adsorbate-free Ru (0001) facet, C atom (in C2H5N; bonded to 3 H and N) of the adsorbed product of the step NMe2* → MeN=CH2* + H* (earlier: NMe2 is adsorbed alone), coverage 0.99 per nm²
functional: RPBE ΔSCF on r2SCAN+rVV10 geometries
remark: not checked against measurements; the product may have lower forms
core-level C 1s binding-energy shift (relative to C bonded to 3 H and N in gaseous HNMe2, after adding the adsorbate-free surface's work function): -1.52 eV

a-SiO2 (4.1 OH/nm²), C atom (in C4H12N, which has no bond to the surface; bonded to 3 H and C; 2.0 Å below the adsorbate-free surface's top heavy atom) of reacted HNEt2 (turned into C4H12N (with H from the slab, with no bond to the surface)), coverage 0.69 per nm²
functional: PBEsol ΔSCF on r2SCAN+rVV10 geometries
remark: not checked against measurements; one small patch, and a learned potential made the glass; the surface is metastable, as it has a lower form; other products may be lower
core-level C 1s binding-energy shift (relative to C bonded to 3 H and C in gaseous HNEt2): -0.25 eV